DFT results

* Pt2Ni8Ge [C2/m]: r2SCAN meta-GGA average Bader volume of Ni 10.4 Å³, average Bader volume of Pt 16.2 Å³, average Bader volume of Ge 12.6 Å³
* Zn5Ru [Cmmm]: r2SCAN meta-GGA average Bader volume of Ru 17.5 Å³, average Bader volume of Zn 12.9 Å³
* Ni2CrB4 [Immm]: r2SCAN meta-GGA average Bader volume of Cr 8.0 Å³, average Bader volume of Ni 9.1 Å³, average Bader volume of B 7.2 Å³
* C8H13ClN2O4Pd [P2_1/m]: r²SCAN+rVV10 average Bader volume of N 18.2 Å³, average Bader volume of H 6.2 Å³, average Bader volume of Pd 21.5 Å³, average Bader volume of C 10.3 Å³, average Bader volume of O 17.1 Å³, average Bader volume of Cl 5.4 Å³
* Np2I8Br [P1]: r²SCAN+rVV10 average Bader volume of Np 21.3 Å³, average Bader volume of I 46.4 Å³, average Bader volume of Br 33.1 Å³
* Co4VGe2 [R-3m]: r2SCAN meta-GGA average Bader volume of V 8.9 Å³, average Bader volume of Co 12.4 Å³, average Bader volume of Ge 14.4 Å³
* FeSrTeO6 [C2]: r²SCAN+U average Bader volume of Sr 17.7 Å³, average Bader volume of Fe 7.0 Å³, average Bader volume of Te 8.6 Å³, average Bader volume of O 15.1 Å³
* BaAl4Te7 [Pmn21]: r²SCAN+rVV10 average Bader volume of Ba 33.1 Å³, average Bader volume of Al 8.3 Å³, average Bader volume of Te 47.7 Å³
* FeCo2InC [P4/mmm]: r2SCAN meta-GGA average Bader volume of Fe 10.6 Å³, average Bader volume of Co 11.1 Å³, average Bader volume of In 15.8 Å³, average Bader volume of C 8.7 Å³
* Ni2NbTeSe [Pnma]: r²SCAN+rVV10 average Bader volume of Ni 12.3 Å³, average Bader volume of Nb 13.4 Å³, average Bader volume of Te 28.4 Å³, average Bader volume of Se 26.1 Å³
* SrCuGe [I41md]: r2SCAN meta-GGA average Bader volume of Sr 19.3 Å³, average Bader volume of Cu 20.9 Å³, average Bader volume of Ge 28.5 Å³
* PdSeF6 [R-3]: r2SCAN meta-GGA average Bader volume of Pd 15.0 Å³, average Bader volume of Se 9.4 Å³, average Bader volume of F 14.5 Å³
* Rh2Zr2Ge [C2/c]: r2SCAN meta-GGA average Bader volume of Zr 14.1 Å³, average Bader volume of Rh 20.1 Å³, average Bader volume of Ge 18.5 Å³
* Zn8PdZr3 [R3m]: r2SCAN meta-GGA average Bader volume of Zr 16.0 Å³, average Bader volume of Pd 20.5 Å³, average Bader volume of Zn 15.1 Å³
* CuPd3 [I4/mmm]: r2SCAN meta-GGA average Bader volume of Pd 15.1 Å³, average Bader volume of Cu 11.2 Å³
* La3PtSe2 [Immm]: r²SCAN+rVV10 average Bader volume of La 22.8 Å³, average Bader volume of Pt 35.4 Å³, average Bader volume of Se 33.2 Å³
* Rb2CuFeSe4 [Fddd]: r²SCAN+rVV10 average Bader volume of Rb 27.0 Å³, average Bader volume of Cu 14.1 Å³, average Bader volume of Fe 12.4 Å³, average Bader volume of Se 34.8 Å³
* Ga2NiY [Cmcm]: r2SCAN meta-GGA average Bader volume of Y 15.5 Å³, average Bader volume of Ni 16.1 Å³, average Bader volume of Ga 18.5 Å³
* AgNiCl2F3 [C2/c]: r²SCAN+U average Bader volume of Ag 15.1 Å³, average Bader volume of Ni 9.1 Å³, average Bader volume of Cl 25.8 Å³, average Bader volume of F 14.0 Å³
* C11H4Cl2F3N5O3S4 [P-1]: r²SCAN+rVV10 average Bader volume of F 15.9 Å³
* Na2H2S [I4/mmm]: r2SCAN meta-GGA average Bader volume of Na 9.6 Å³, average Bader volume of H 7.3 Å³, average Bader volume of S 39.0 Å³
* FePd2 [I4/mmm]: r2SCAN meta-GGA average Bader volume of Fe 10.3 Å³, average Bader volume of Pd 16.4 Å³
* Rb4PbNp3O12 [Im-3m]: r²SCAN+U average Bader volume of Rb 23.0 Å³, average Bader volume of Pb 20.0 Å³, average Bader volume of Np 14.1 Å³, average Bader volume of O 14.8 Å³
* TiMnSr4O8 [Cmmm]: r²SCAN+U average Bader volume of Sr 16.1 Å³, average Bader volume of Mn 6.5 Å³, average Bader volume of Ti 6.6 Å³, average Bader volume of O 13.4 Å³